DFT results

diamond cubic Si (Fd-3m), C on Si's site next to interstitial Co, charge 0, spin 1/2, about C2v symmetry, nucleus: Si with 1 C at 1.99 Å, 1 Co at 2.37 Å and 3 Si at 2.44 to 2.46 Å, 2.37 Å from the atom with the most spin, mean of 2 alike by DD-PBE0 on HSE06 geometries => net unpaired spin inside the atomic Voronoi polyhedron 0.017 electrons